DFT results

Calculations on a 2D form of Hf2Se3S with HSE06 (remark: doubtful: it includes the strain energy of another functional's geometry) yield an alloy formation energy referenced to the corresponding HfS2 and HfSe2 sheets of 1.879 meV per atom.